- HgCdSTe (space group R3m), (11-20) surface, 6.6 Å film: revPBE ionization energy 5.19 eV
- SnGeSe4 (space group C2/m), atomically thin sheet, 1L: PBE+D3(BJ) ionization energy 5.69 eV
- Pb5S3Se2 (space group Immm), (010) surface, 9.2 Å film: r2SCAN ionization energy 4.61 eV
- 3R-molybdenum diselenide, atomically thin sheet, 2 ML: rev-vdW-DF2 (remark: doubtful) ionization energy 5.12 eV
- lead bromide (space group P6_3mc), atomically thin sheet, 2 ML: r2SCAN ionization energy 7.24 eV
- platinum disulfide (space group P-3m1), atomically thin sheet, 1L: PBEsol ionization energy 6.18 eV
- SnSi2 (space group Imma), (110)-oriented surface, film thickness: 7.7 Å, termination: H: PBE ionization energy 4.94 eV
- Sn2GeS2Se4, neutral S vacancy (next to 2 Ge and 1 Sn) in a sheet, 27-atom cell: r2SCAN (remark: doubtful) ionization energy 5.56 eV
- SnSb2Te4 (space group R-3m), sheet, 1 layer: rev-vdW-DF2 ionization energy 5.09 eV
- germanium monosulfide, atomically thin sheet: HSE06 ionization energy 5.50 eV
- Sc2TiSiO7 (space group Cm), (010) surface, 13.0 Å film: PW91 ionization energy 6.08 eV
- rhombohedral Bi2Se3 (space group R-3m), sheet, 1 layer: PBE+D3 ionization energy 5.92 eV
- zirconium titanate (space group I4_1/a), (001)-oriented surface, 7.8 Å slab: PBEsol ionization energy 7.43 eV
- CaCuP (space group P6_3/mmc), (11-20)-oriented surface, 6.1 Å slab: rev-vdW-DF2 ionization energy 4.36 eV
- wurtzite zinc sulfide, (11-20)-oriented surface, 3.8 Å slab: PBE ionization energy 6.26 eV; vs observed: ZnS (phase not stated): ionisation energy 7.5 eV (photothreshold)
- lonsdaleite (C) (space group P63/mmc), (10-10) surface, 8.7 Å film, hydrogen-capped: PBEsol ionization energy 3.03 eV
- NaHFCl (space group R3m), (11-20)-oriented surface, 6.1 Å slab: PBE ionization energy 6.80 eV
- SnPtSe4, sheet, under -2% of biaxial strain in its plane: HSE06 ionization energy 5.84 eV
- GeBi2Se4 (space group R3m), atomically thin sheet, 1L: LAK (remark: doubtful) ionization energy 5.91 eV
- InGaSb2 (space group P3m1), (11-20)-oriented surface, 6.8 Å slab: HSE03 ionization energy 5.20 eV
- Si3H (space group P-3m1), atomically thin sheet, 2 ML: WC ionization energy 4.61 eV
- hafnium titanate (space group I-4m2), (100)-oriented surface, 7.8 Å slab: HSE06 ionization energy 7.92 eV
- Sn2SO, atomically thin sheet: PBEsol (remark: doubtful) ionization energy 5.15 eV
- Ga2AlAs2Sb (space group P3m1), (11-20)-oriented surface, 8.4 Å slab: PBEsol ionization energy 4.94 eV